* non-crystalline HfO2 with 6.7 surface OH groups per square nanometer, reaction O-H* + MoO2Br2 → O-MoO2Br* + HBr, 1.19 nm² cell: r2SCAN+rVV10 (remark: not checked against measurements; one patch of a glass that a learned potential made) ΔE_rxn (separated reactants → adsorbed products) -1.43 eV, overall reaction energy, separated reactants to separated products -1.15 eV, product desorption energy 0.28 eV
* bare ruthenium(0001), reaction Ru(EtCp)2 → C14H17Ru* + H* (by C-H scission; Ru(EtCp)2 = bis(ethylcyclopentadienyl)ruthenium) at a full inhibitor layer of hexamethyldisilazane (bound by SiMe3(NHSiMe3) → Si2C6H18N* + ½ H2; 1.9 per nm²), less one molecule per cell,, 1.57 nm² cell: rev-vdW-DF2//r2SCAN+rVV10 (remark: not checked against measurements; other bonds change too) ΔE_rxn (separated reactants → adsorbed products) -1.53 eV
* reaction Mo(acac)3* + H* → Mo(acac)2* + Hacac* on Mo(110), Hacac: acetylacetone (enol), acac: acetylacetonate: rev-vdW-DF2 (remark: this method puts whole depositions too far uphill) energy change of the surface reaction, each species adsorbed on its own 0.12 eV
* non-crystalline Al2O3 with 7.2 surface OH groups per square nanometer, reaction O-H* + EtI → O-C2H5* + HI (EtI = iodoethane), 1.11 nm² cell: r2SCAN+rVV10 (remark: not checked against measurements; one patch of a glass that a learned potential made; other bonds change too; the slab has a lower form) ΔE_rxn (separated reactants → adsorbed products) 0.17 eV, overall reaction energy, separated reactants to separated products 0.38 eV, product desorption energy 0.21 eV